Simulation summary

1. IGZO (InGaZnO₄) (P2/m), substitutional sulfur on the oxygen site (SO), Ga and Zn ordered in rows, charge +3, spin 1/2, on the O site with 3 In and 1 Zn at a mean 2.12 Å, about C1 symmetry, nucleus: In with 6 O at 2.14 to 2.23 Å, 4.22 Å from the atom with the most spin: r2SCAN on HSE06 geometries (remark: this charge is never the stable one; the isotropic part lacks core polarization) Fermi contact hyperfine parameter a of ¹¹⁵In 10.9 MHz, ¹¹⁵In anisotropic HF coupling A_aniso (A∥ = A_iso + 2A_aniso) 7.58 MHz
2. reaction SbF₂Br(g) + e⁻ → SbFBr⁻(g) + F(g): CCSD(T)//ωB97X-D3(BJ) (remark: not checked against measurements; a ground state's spin is unsure) Eth (thermochemical, 0 K) 3.09 eV
3. Si0.5Ge0.5(100)-(2×1), with one H on each dimer atom, then modified (added HCl: 0.8 per nm²), recoil ejection of Cl from the surface, kick along the outward normal to the Cl atom, which has 1 Cl-Si bond to the surface and is outermost, 1.22 nm² cell at 0 K: r2SCAN Cl–Si bond length to the surface before the recoil 2.08 Å, Bader charge on the kicked Cl atom before the kick -0.76 e
4. hydroxylated m-HfO₂(1̄11) with terminal and bridging OH coverages of 2.3 and 2.3 nm⁻², surface Hf atom (bonded to 6 O, and to Br of the adsorbate; 1.7 Å below the adsorbate-free surface's top heavy atom; one of 2 alike) beside the adsorbed product of the step O-H* + HfBr4 → O-HfBr3* + HBr, coverage 0.76 per nm²: r2SCAN ΔSCF on r2SCAN+rVV10 geometries (remark: its lab check passed, but had no case like this; the product may have lower forms; less sure for a transition metal in a compound) Hf 4f7/2 core-level shift with respect to the substrate line 0.10 eV, initial-state component of the Hf 4f7/2 binding energy shift with respect to the substrate line 0.13 eV, Hf 4f7/2 final-state shift vs. the substrate line -0.03 eV
5. PdLa (Cmcm), (011) top surface, current along [100], single crystal with fully diffuse surfaces: r2SCAN + a Boltzmann size-effect model (remark: not checked against measurements; its bulk resistivity comes from a calculation that missed its lab check) ρ(295 K) of a square wire, w = h = 5 nm 42.6 μΩ cm, ρ(295 K) of a square wire, w = h = 10 nm 32.7 μΩ cm, ρ(295 K) of a square wire, w = h = 20 nm 27.8 μΩ cm
6. an isolated pair of neutral Ti and I atoms, lowest electronic state found, head-on collision, by centre-of-mass energy: scalar-relativistic CCSD(T) (remark: not checked against measurements) minimum internuclear distance at a collision energy of 30 eV 1.458 Å, minimum internuclear distance at a collision energy of 100 eV 1.149 Å, minimum internuclear distance at a collision energy of 300 eV 0.873 Å, minimum internuclear distance at a collision energy of 1000 eV 0.614 Å, minimum internuclear distance at a collision energy of 3000 eV 0.4283 Å
7. aqueous Ga–As hydrolysis (cluster: Ga(OH)₂(H₂O)-AsH₂, model for: GaAs, reagent: H2O, assisting species: NH₃), 3 further explicit waters, etchant at 1 mol/L, hydrolysis: LC-ωPBE-D3(BJ)/SMD//B3LYP-D4 (remark: this method missed its lab check; a structure keeps a stray imaginary mode; includes the metal's uptake of water; the metal may hold too few waters) G_rel of the intermediate (bond retained, no new ligand but H₂O on the metal, T = 25 °C, isolated reactants as zero) 24.0 kJ/mol
8. short-circuited NbN(111)/wz-Ga₀.₆₇Sc₀.₃₃N(0001)/NbN(111) heterostructure with each electrode terminated by its N plane, 8 cation planes thick, ordered alloy with zigzag chains of the rarer cation, rock-salt NbN strained to fit the film, abrupt single-domain model: r2SCAN+rVV10 (remark: the same calculation in HSE06 missed its lab check; the electrode is strained by up to 6.2%; an electrode reconstructed) electron Schottky barrier height with polarization pointing away from the interface 1.98 eV, Φn (P pointing toward the interface) 1.45 eV, p-type Schottky barrier with polarisation pointing away from the interface 1.48 eV, Schottky barrier for holes ΦBp (P toward the contact) 2.01 eV
9. amorphous ternary oxide containing indium and gallium in a mole ratio of 1 to 2, Ga atom (bonded to 5 O; to 6 O without the defect; 3.64 Å from the defect) at an O vacancy holding one H (charge -1; as H on metal; the missing O was bonded to 4 In; nearest metals In at 2.0 Å, In at 2.1 Å, In at 2.2 Å, In at 2.8 Å and Ga at 3.3 Å): r2SCAN (remark: not checked against measurements; a learned potential made the glass; metals trap two of the electrons, and in HSE06 such forms are almost never as stable as charge +1; without the cell's charged background, about 0.2 eV higher per unit of positive charge; with the core hole its sign may differ) ΔEB(Ga 1s, initial state) with respect to the pristine-film Ga average 0.09 eV, defect-induced initial-state shift in the Ga 1s binding energy of the same atom -0.47 eV
10. amorphous-phase As₂Se₃, reaction As-Se + H2O → As-OH + H-Se of one molecule with one As-Se bond, at one 2.5 Å bond picked as typical, with the attacked As bonded to 3 Se, and the leaving Se to 2 As at an angle of 88° to the bond, before the molecule comes: r2SCAN+rVV10 (remark: a learned potential made the glass) QTAIM charge of the attacked As center 0.56 e, QTAIM charge of the leaving Se atom -0.36 e
11. Si(100)-2×1 surface saturated with H–Si–Si–OH dimers, all oriented the same way within a row, C atom (bonded to 3 H and C; one of 3 alike) of intact adsorbed AlEt3, coverage 0.85 per nm²: HSE06 ΔSCF on r2SCAN+rVV10 geometries (remark: not checked against measurements) C 1s core-level shift (CLS) referenced to the C atom with 3 H and one C as neighbors in an isolated triethylaluminum (TEA) molecule -1.76 eV
12. zinc-blende-type GaN alloyed with Sc at a cation fraction of 12.5%, stress-free, one quasi-random Ga42Sc6N48 cell: r2SCAN (remark: not checked against measurements) relative energy with respect to the wurtzite phase 29.0 meV per formula unit